With r²SCAN, we obtain for Au migration by the interstitial mechanism in Ti2CN (I41/amd) (an ordered alloy) a q_Bader(Au) at the transition state of -0.08 e, a local magnetic moment on Au in the transition state of 0 Bohr magnetons, a defect relaxation volume in the saddle-point configuration of 29.2 Å3, a d_min(Au-N) at the TS of 1.93 Å, a d_min(Au-C) at the TS of 1.95 Å and a d_min(Au-Ti) at the TS of 2.19 Å. Calculations on the reaction N(surface) + 3 HF(g) → 3 F(surface) + NH3(g) on GaN(101̄0) with one fluorine (F) on each top Ga and one H on each top N, in which 6.1 N per nm² are replaced by 3 F each (in-plane supercell area: 0.99 nm2) with r2SCAN+rVV10 (remark: not checked against measurements) yield an average reaction energy from zero to this coverage of -2.04 eV and a coverage-averaged reaction energy, 4.1 nm⁻² → this coverage of -2.56 eV. Calculations on a C atom (in C4H10O3P; bonded to 2 H, C and P) of reacted BuPO3H2 (split into C4H10O3P (on Mo) and H (on O)) on 0.5 ML O(3-fold hollow)/Mo(110)-(2×1) (adsorbate coverage of 0.55 per nm²) with r2SCAN+rVV10 (remark: other products may be lower) yield a shortest C–H bond of 1.09 Å, a longest C-H bond distance of 1.10 Å, a length of the C–C bond of 1.53 Å, a C-P bond distance of 1.77 Å and a vertical distance above the highest heavy atom of the adsorbate-free surface of 2.8 Å. Calculations on a pair made of scandium incorporated on the aluminum sublattice and an aluminum vacancy defect (ScAl–VAl) in aluminium nitride (charge -1, spin 1, about Cs symmetry, nucleus: N with 2 Al at 1.79 Å and 1 Sc at 1.96 Å, 3.29 Å from the atom with the most spin) with HSE06 yield an isotropic hyperfine parameter A_iso of ¹⁴N of 5.51 MHz, a ¹⁴N anisotropic hyperfine constant b (A∥ = a + 2b) of 2.93 MHz, a ¹⁴N NQCC of -1.50 MHz, an electric field gradient asymmetry parameter of 0.75, an integrated spin magnetization in the atom's Voronoi volume of 0.125 electrons and an integrated s spin density inside the atomic PAW sphere of 0.005 electrons. Calculations on a pair made of beryllium incorporated on the gallium sublattice and lithium incorporated on the gallium sublattice (BeGa–LiGa) in β-gallium sesquioxide (C2/m, #12) (charge 0, spin 1/2, on the Ga site with 4 O at a mean 1.84 Å and the Ga site with 4 O at a mean 1.84 Å, about C1 symmetry, nucleus: Li with 4 O at 1.85 to 2.10 Å, part of the defect, 1.93 Å from the atom with the most spin) with PBEsol on HSE06 geometries yield a ⁷Li isotropic hyperfine coupling constant of -2.38 MHz, a dipolar HFCC A_dip of ⁷Li (A∥ = A_iso + 2A_dip) of 1.94 MHz, a ⁷Li quadrupole coupling constant (QCC) of 0.24 MHz and an integrated spin magnetization in the atom's Voronoi volume of -0.002 electrons. Calculations on a Zn atom (bonded to 5 O; 3.90 Å from the defect) at an O vacancy (charge 0; the missing O was bonded to 2 In and 2 Zn; nearest metals In at 1.6 Å, In at 1.9 Å, Zn at 2.3 Å, Zn at 2.7 Å and Zn at 2.9 Å) in amorphous phase of In-Ga-Zn-O with 5:1:6 cation stoichiometry with HSE06 on r2SCAN geometries (remark: such values missed their lab check; a learned potential made the glass; the sign means little, as η is near 1) yield a ⁶⁷Zn C_Q of -14.2 MHz. Calculations on polar orthorhombic (Pca21) Hf₀.₅Zr₀.₅O₂ with Ba on 3.12% of the cation sites and W on 3.12% of the cation sites (fully relaxed, one Hf₁₅Zr₁₅BaWO₆₄ special quasirandom structure (SQS), single-domain, x_1 along the long axis and x_3 along P, with P referenced to fluorite) with r2SCAN+rVV10 yield a clamped-ion term e33^(0) of 0.63 C/m², an ion-relaxation contribution to e33 of -2.49 C/m² and a C33 at fixed internal atomic coordinates of 430 GPa. Calculations on lone lead atom on a free-standing one-layer GaSe membrane with one missing Se atom in the top face (saddle-point geometry for through-sheet diffusion) with r2SCAN+rVV10 yield an out-of-plane position relative to the sheet centre plane of -0.19 Å, a q_Bader(Pb) of 0.63 e, a local magnetic moment on the Pb atom from Hirshfeld partitioning of 0.00 Bohr magnetons, a total magnetic moment of 0.0 Bohr magnetons, a shortest Pb-Ga distance of 2.71 Å and a shortest Pb-Se distance of 2.77 Å.